First-principles data

monoclinic CdSSe2TeZn3 (space group No. 6) / HSE06 / calculated bandgap 1.54 eV
tetragonal MgNbPd6 (space group No. 123), neutral V_Pd (next to 4 Mg and 8 Pd), 32-atom host supercell / LDA / N(E) within ~0.4 eV of E_F 0.521 states/eV per atom
cubic Hf2RhRu(1 1 0) (space group No. 225), 9.1 Å thin film / BEEF-vdW (remark: doubtful: it includes the strain energy of another functional's geometry) / surface energy γ 1.85 J/m^2
monoclinic La4O10PbSn (space group No. 10) / SCAN+rVV10 / excess enthalpy over a mechanical mixture of Pbam La2SnO5 and Pbam La2PbO5 2.251 meV atom⁻¹
Mo2Ti3, thin (0001)-oriented layer, approx. thickness: 9 Å, orientation: {111} (parent cubic basis) / PBEsol / calculated bandgap 0.00 eV
orthorhombic cesium bromodiiodide(0 0 1) (space group No. 62), 4.8 Å thin film / HSEsol / VBM depth below vacuum 6.80 eV
trigonal Cd2MgSe3(10-10) (space group No. 164), 10.3 Å thin film / N12-SX (remark: doubtful: it includes the strain energy of another functional's geometry) / surface energy γ 0.59 J/m^2
orthorhombic F5FrMnRb (space group No. 47), Fe_Mn, sublattice concentration 1/4 / r2SCAN+rVV10 / ΔE_sub 1.13 eV
trigonal discandium carbide (space group No. 164) / HSE12 / N(E) within ~0.4 eV of E_F 0.468 states/eV per atom
orthorhombic As2GeNi5(0 0 1) (space group No. 71), 5.6 Å thin film / HSE06 / WF 5.49 eV
cubic Laves phase Co2Yb, Ni_Co, sublattice concentration 1/16 / PBEsol / a-axis lattice constant 7.005 Å / mean dopant–neighbour distance over the 6 closest atoms 2.500 Å / relative change in mean atomic volume -0.009 %
monoclinic Cd2Mg2S5Zn (space group No. 8) / PBEsol / CBM effective mass 0.19 m0
orthorhombic Co2Rb2RhS4(1 1 0) (space group No. 69), 7.4 Å thin film / HISS / VBM depth below vacuum 4.46 eV
MgZn3S4 (space group Cm), (010) surface, 9.6 Å film / PBEsol / conduction band minimum below the vacuum level 3.46 eV
hexagonal copper germanide (space group No. 194), Ag_Cu, sublattice concentration 1/18 / r²SCAN / a-axis lattice constant 5.283 Å / cell parameter along the c axis 4.201 Å / mean dopant–neighbour distance over the 12 closest atoms 2.678 Å / relative change in mean atomic volume 2.425 %
monoclinic Be2Te3Zn (space group No. 9), neutral Zn_Be (site 1 of 2), 36-atom host supercell / B1WC / calculated widest band gap in the vicinity of the Fermi level 2.726 eV / calculated electronic gap between occupied and empty levels 2.726 eV
orthorhombic AlHf3N (space group No. 63), Ru_Hf (15-fold site), sublattice concentration 1/18 / HSE06 / ΔE_sub 1.49 eV
SnPtS2Se2, neutral Se vacancy (next to 1 Pt and 2 Sn) in a sheet, 36-atom cell / r²SCAN (remark: doubtful) / VBM depth below vacuum 5.63 eV
CrPd9Au2 (space group P4/mmm), Ag substituting for Au, 1 in 4 / r²SCAN (remark: not the ground state) / ΔE_sub 0.12 eV
ScMoB2 (space group Amm2), (010) surface, 8.1 Å film / PBEsol / WF 3.60 eV
HfFeNiSi2 (space group I-4m2), (100) surface, 5.5 Å film / PBEsol / magnetization M 0.10 μB per atom
ScCoZn (space group P31m), neutral Co-on-Zn antisite, 27-atom cell / HISS / N(E) within ~0.4 eV of E_F 0.388 states/eV per atom / degree of spin polarisation around E_F 6.41 % / cell spin magnetic moment 11.67 μB / maximum site-projected spin moment 1.862 μB
V2Ru (space group P-3m1), (10-10) surface, 10.9 Å film / PBEsol / surface energy γ 3.33 J/m^2
Ca6PdBi2 (space group P-62m), (10-10) surface, 21.7 Å film / LDA / N(E) within ~0.2 eV of E_F 0.655 states/eV per atom
tetragonal Co4Ni4Pt(1 1 0) (space group No. 139), 21.2 Å thin film / PBEsol / surface energy γ 3.00 J/m^2
hexagonal C2InSZr4 (space group No. 187) / WC (remark: doubtful: it includes the strain energy of another functional's geometry) / E_form -1.19 eV per atom
Hf6Sn2Zn, thin (10-10)-oriented layer, ~13 Å thick, indexed on the ordered crystal's axes, outermost Sn replaced by Pb / LDA (remark: doubtful: the average over energy may be far from the value at the Fermi level itself, and can even change the other way) / N(E) within ~0.2 eV of E_F 1.069 states/eV per atom
orthorhombic MgO3Sn2 (space group No. 59), 2D sheet, 2-layer-thick film / HSE06+D3 / calculated direct band gap 2.563 eV
SrCo2Ga3 (space group Cmcm), neutral Co interstitial, 24-atom cell, from the pure elements / r²SCAN / E_form 2.19 eV
monoclinic I2NbSeTe (space group No. 12) / rev-vdW-DF2 / atomic volume 31.3 Å^3/atom
monoclinic Cr2In4SSe7 (space group No. 8) / PET-OMat-S (machine-learned potential) / E_form -0.49 eV per atom
Nb3Co (space group Pm-3n) / MACE-MPA-0 (machine-learned potential) / isotropic Poisson ratio (VRH) 0.352 / longitudinal acoustic velocity (polycrystalline average) 5.859 km/s / polycrystalline transverse sound velocity 2.802 km/s / θ_D^el 370.5 K